Computed values

At the HISS level, an interstitial hydrogen atom neighboring titanium at the silicon position (H_i–Ti_Si) in β-silicon nitride (spin-polarized, total moment 0 μB at charge state +1 and 1 μB at charge state 0, not the lowest-energy structure but a metastable one at charge state 0) (remark: such values missed their lab check) shows an Eem for electron capture at q = +1 (vertical, if radiative) of 2.84 eV, a vertical photoionization energy for electron emission from charge state 0 of 4.61 eV, a photon energy of vertical emission on hole capture at charge 0, if radiative of 2.02 eV and a vertical hole photoionization energy of the defect in charge state +1 of 3.79 eV.
According to HISS, an oxygen-site vacancy neighboring carbon at the oxygen position (VO–CO) in beta-gallium oxide (on O bonded to 3 Ga at 1.91 Å on average and O bonded to 4 Ga at 2.01 Å on average, magnetization 0 μB per cell at charge 0 and 1 μB per cell at charge -1) (remark: one charge is never the lowest (negative U); the host also self-traps holes; such values missed their lab check) has a photon energy of vertical emission on hole capture at charge -1, if radiative of 2.72 eV.
At the DD-r2SCAN level, an interstitial hydrogen atom neighboring indium at the hafnium position (H_i–In_Hf) in baddeleyite-type hafnium oxide (spin-polarized, total moment 1 μB at charge state -1 and 0 μB at charge state -2, not the lowest-energy structure but a metastable one at charge state -1) (remark: one charge is never the lowest (negative U); the pair isn't bound at some charges; the host also self-traps holes; such values missed their lab check) shows a photon energy of vertical emission on hole capture at charge -2, if radiative of 1.63 eV and a vertical hole photoionization energy of the defect in charge state -1 of 5.65 eV.
According to hybrid DFT (HSE06), mercury at the tin position (HgSn) in tetragonal rutile tin dioxide (N↑ − N↓ equivalent to 2 μB at q = 0 and 1 μB at q = -1) (remark: such energies were too low in their lab check) has an Eem for electron capture at q = 0 (vertical, if radiative) of 0.49 eV, a vertical photoionization energy for electron emission from charge state -1 of 2.03 eV, a photon energy of vertical emission on hole capture at charge -1, if radiative of 0.83 eV and a vertical hole photoionization energy of the defect in charge state 0 of 2.37 eV.
According to hybrid DFT (HSE06), fluorine at the oxygen position (FO) in hexagonal lanthanum oxide (oxygen site having 6 lanthanum neighbours, mean distance 2.73 Å, excess of spin-up over spin-down worth 1 μB at charge 0 and 0 μB at charge -1, charge -1 relaxed to a metastable form) (remark: the host also self-traps holes; such energies were too low in their lab check) has a photon energy of vertical emission on hole capture at charge -1, if radiative of 4.31 eV.
At the HISS level, an interstitial carbon atom neighboring a bismuth substitutional (C_i–Bi_Si) in c-silicon (N↑ − N↓ equivalent to 1 μB at q = 0 and 0 μB at q = -1) (remark: such values missed their lab check) shows an Eem for electron capture at q = 0 (vertical, if radiative) of 0.23 eV, a vertical photoionization energy for electron emission from charge state -1 of 0.48 eV, a photon energy of vertical emission on hole capture at charge -1, if radiative of 0.95 eV and a vertical hole photoionization energy of the defect in charge state 0 of 1.19 eV.
At the HISS level, cobalt at the aluminum position (CoAl) in rhombohedral perovskite lanthanum aluminate (spin-polarized, total moment 2 μB at charge state 0 and 3 μB at charge state -1, not the lowest-energy structure but a metastable one at charge state 0) (remark: a lower electronic state was found; such values missed their lab check) shows an Eem for electron capture at q = 0 (vertical, if radiative) of 2.38 eV, a vertical photoionization energy for electron emission from charge state -1 of 5.07 eV, a photon energy of vertical emission on hole capture at charge -1, if radiative of 1.09 eV and a vertical hole photoionization energy of the defect in charge state 0 of 3.78 eV.
At the DD-r2SCAN level, Mg on In's site in bixbyite In2O3 [Ia-3] (on the In site with 6 O neighbours at a mean 2.19 Å, net spin 1 μB at charge 0 and 0 μB at charge -1, in a metastable form at charge -1) (remark: the same atoms are lower as another defect; such values missed their lab check) shows an Eem for electron capture at q = 0 (vertical, if radiative) of 0.75 eV.
According to DFT (r2SCAN), an interstitial fluorine atom neighboring aluminum at the gallium position (F_i–Al_Ga) in InGaZnO4 (IGZO) [P2/m, #10] (ordered cation arrangement, net magnetization 2 μB (q = +1), 1 μB (q = 0)) (remark: the same atoms are lower as another defect; one charge would lose its carrier to a band; such energies were too low in their lab check) has an Eem for electron capture at q = +1 (vertical, if radiative) of 1.52 eV and a vertical hole photoionization energy of the defect in charge state +1 of 0.27 eV.
At the DFT (r2SCAN) level, carbon at the oxygen position (CO) in alpha-alumina (N↑ − N↓ equivalent to 0 μB at q = +2 and 1 μB at q = +1) (remark: it has rearranged away from the named sites; a lower electronic state was found; one charge is never the lowest (negative U); such energies were too low in their lab check) shows an Eem for electron capture at q = +2 (vertical, if radiative) of 1.00 eV and a vertical hole photoionization energy of the defect in charge state +2 of 6.15 eV.
According to HISS, Fe on Si's site in 4H-SiC [P63mc] (on the hexagonal site of Si, net spin 4 μB at charge 0 and 5 μB at charge -1) (remark: such values missed their lab check) has an Eem for electron capture at q = 0 (vertical, if radiative) of 2.35 eV, a vertical photoionization energy for electron emission from charge state -1 of 2.99 eV, a photon energy of vertical emission on hole capture at charge -1, if radiative of 0.69 eV and a vertical hole photoionization energy of the defect in charge state 0 of 1.33 eV.
According to DD-r2SCAN, sulfur at the oxygen position (SO) in ordered Hf0.5Zr0.5O2 [Pc, #7] (at an O site coordinated by 2 Hf and 1 Zr (mean distance 2.11 Å), magnetic moment 0 μB in charge state +2 and 1 μB in charge state +1, metastable configuration in charge state +1) (remark: a lower electronic state was found; one charge is never the lowest (negative U); such values missed their lab check) has an Eem for electron capture at q = +2 (vertical, if radiative) of 0.74 eV.
According to HISS, vanadium at the yttrium position in cubic yttrium oxide [Ia-3, #206] (Y site with 6 O ligands, mean bond length 2.28 Å, net spin moment 1 μB when the charge is +1 and 2 μB when it is 0) (remark: the host also self-traps holes; such values missed their lab check) has a photon energy of vertical emission on hole capture at charge 0, if radiative of 1.43 eV and a vertical hole photoionization energy of the defect in charge state +1 of 4.07 eV.
According to DD-r2SCAN, iron at the hafnium position (FeHf) in zircon-type hafnium silicate (N↑ − N↓ equivalent to 5 μB at q = -1 and 4 μB at q = -2) (remark: such values missed their lab check) has an Eem for electron capture at q = -1 (vertical, if radiative) of 2.79 eV, a vertical photoionization energy for electron emission from charge state -2 of 4.73 eV, a photon energy of vertical emission on hole capture at charge -2, if radiative of 3.85 eV and a vertical hole photoionization energy of the defect in charge state -1 of 5.80 eV.
According to HISS, Te on O's site in wurtzite ZnO [P63mc] (net spin 0 μB at charge +4 and 1 μB at charge +3, in a metastable form at charge +3) (remark: the same atoms are lower as another defect; a lower electronic state was found; one charge is never the lowest (negative U); an unsure charge correction; such values missed their lab check) has an Eem for electron capture at q = +4 (vertical, if radiative) of 1.08 eV and a vertical hole photoionization energy of the defect in charge state +4 of 2.38 eV.
At the DD-r2SCAN level, an interstitial hydrogen atom neighboring tin at the silicon position (H_i–Sn_Si) in low quartz (silica) (N↑ − N↓ equivalent to 0 μB at q = +1 and 1 μB at q = 0) (remark: such values missed their lab check) shows an Eem for electron capture at q = +1 (vertical, if radiative) of 2.38 eV, a vertical photoionization energy for electron emission from charge state 0 of 6.98 eV, a photon energy of vertical emission on hole capture at charge 0, if radiative of 3.60 eV and a vertical hole photoionization energy of the defect in charge state +1 of 8.20 eV.